First-principles data

Fm-3m Au(111) on P-3m1 Nd2O2Se(0001)
functional: r2SCAN+rVV10
shortest distance across the interface: 2.37 angstrom
interfacial dipole shift: 1.26 eV

cubic LiZn (110) on a TiO2 (110) (P4_2/mnm) substrate, lattice match 2
functional: r2SCAN+rVV10
shortest distance across the interface: 1.82 angstrom
interfacial dipole shift: -1.12 eV

hexagonal MoC (10-10) on a cubic MgSe2 (100) substrate
functional: r2SCAN+rVV10
shortest distance across the interface: 1.93 angstrom
interfacial dipole shift: 0.608 eV

tetragonal In (110) on a hexagonal MnTe (10-10) substrate
functional: r2SCAN+rVV10
shortest distance across the interface: 2.97 angstrom
interfacial dipole shift: -0.687 eV

Fm-3m Ag(110) on C2/c MgGeO3(010), fit 2
functional: r2SCAN+rVV10
shortest distance across the interface: 2.37 angstrom
interfacial dipole shift: 0.222 eV

P63/mmc SrIn2P2(0001) on P41212 SiO2(001)
functional: r2SCAN+rVV10
shortest distance across the interface: 2.05 angstrom
interfacial dipole shift: -2.86 eV

rhombohedral Ba2PCl (0001) on a cubic Si (111) substrate, lattice match 3
functional: r2SCAN+rVV10
shortest distance across the interface: 2.21 angstrom

InSe (0001) (P6_3/mmc) on a cubic Si (111) substrate
functional: r2SCAN+rVV10
shortest distance across the interface: 2.31 angstrom

cubic VIr3 (110) on a cubic ZnSe2 (110) substrate
functional: r2SCAN+rVV10
shortest distance across the interface: 2.37 angstrom
interfacial dipole shift: -1.04 eV

orthorhombic Zr3AlN (021) on a triclinic Mg2V2O7 (001) substrate
functional: r2SCAN+rVV10
shortest distance across the interface: 1.84 angstrom
interfacial dipole shift: -0.254 eV

cubic TaN (100) on a rhombohedral SrZrN2 (10-14) substrate
functional: r2SCAN+rVV10
shortest distance across the interface: 1.98 angstrom
interfacial dipole shift: 1.04 eV

cubic TmTl (100) on a tetragonal Ba4As2O (001) substrate
functional: r2SCAN+rVV10
shortest distance across the interface: 2.85 angstrom
interfacial dipole shift: 1.69 eV

cubic Au (111) on a hexagonal CuI (0001)A substrate
functional: r2SCAN+rVV10
shortest distance across the interface: 2.61 angstrom
interfacial dipole shift: 0.273 eV

P4/nmm HfSiS(001) on R-3m KErS2(10-14)
functional: r2SCAN+rVV10
shortest distance across the interface: 3.09 angstrom
interfacial dipole shift: 0.295 eV

R-3m LiPb(11-20) on P63/mmc SrIn2P2(0001)
functional: r2SCAN+rVV10
shortest distance across the interface: 2.91 angstrom
interfacial dipole shift: -0.706 eV

C2/c Cu6Sn5(001) on P-4m2 HgCdTe2(100) [zincblende (110)]
functional: r2SCAN+rVV10
shortest distance across the interface: 2.51 angstrom
interfacial dipole shift: -0.157 eV

Pm-3m TiRu(110) on Fm-3m NaF(100), fit 2
functional: r2SCAN+rVV10
shortest distance across the interface: 2.19 angstrom
interfacial dipole shift: 2.92 eV

cubic Au (111) on a tetragonal SrAu2O4 (110) substrate
functional: r2SCAN+rVV10
shortest distance across the interface: 2.07 angstrom
interfacial dipole shift: -0.248 eV

cubic C (110) on an orthorhombic InS (100) substrate, lattice match 3
functional: r2SCAN+rVV10
shortest distance across the interface: 1.93 angstrom

hexagonal Mg (0001) on a rhombohedral Ca2PI (0001) substrate
functional: r2SCAN+rVV10
shortest distance across the interface: 3.15 angstrom
interfacial dipole shift: 0.435 eV

cubic NiSi2 (110) on an orthorhombic Ca2Ga2O5 (010) substrate
functional: r2SCAN+rVV10
shortest distance across the interface: 1.69 angstrom
interfacial dipole shift: 0.396 eV

P-3m1 PdTe2(0001) on Fm-3m SrTe(100)
functional: r2SCAN+rVV10
shortest distance across the interface: 3.51 angstrom
interfacial dipole shift: 0.748 eV

cubic Cu (111) on a monoclinic Mg3P2O8 (011) substrate
functional: r2SCAN+rVV10
shortest distance across the interface: 2.13 angstrom
interfacial dipole shift: 0.0946 eV

cubic NbN (100) on a trigonal BaMg2P2 (0001) substrate
functional: r2SCAN+rVV10
shortest distance across the interface: 2.16 angstrom
interfacial dipole shift: 0.315 eV

cubic Ta (100) on a tetragonal CaO2 (001) substrate
functional: r2SCAN+rVV10
shortest distance across the interface: 1.87 angstrom
interfacial dipole shift: -2.08 eV

cubic LuNiSb (110) on a cubic Cu2O (110) substrate
functional: r2SCAN+rVV10
shortest distance across the interface: 2.12 angstrom
interfacial dipole shift: 0.311 eV

cubic YbIn (100) on an orthorhombic Sr3GeO (010) substrate
functional: r2SCAN+rVV10
shortest distance across the interface: 2.10 angstrom
interfacial dipole shift: 1.79 eV

orthorhombic NiGe (101) on a tetragonal Ca4P2O (101) substrate
functional: r2SCAN+rVV10
shortest distance across the interface: 2.37 angstrom
interfacial dipole shift: 2.56 eV

R32 Ni3Se2(10-11) on Cmce P(010)
functional: r2SCAN+rVV10
shortest distance across the interface: 2.13 angstrom
interfacial dipole shift: -0.0238 eV

P63/mmc Ru(0001) on Pa-3 PdSb2(111)
functional: r2SCAN+rVV10
shortest distance across the interface: 2.68 angstrom

cubic Al (111) on an orthorhombic CaMnO3 (100) substrate
functional: r2SCAN+rVV10
shortest distance across the interface: 1.75 angstrom
interfacial dipole shift: -1.05 eV

P21/m ZrTe3(001) on F-43m TiPtGe(100)
functional: r2SCAN+rVV10
shortest distance across the interface: 2.63 angstrom
interfacial dipole shift: 0.438 eV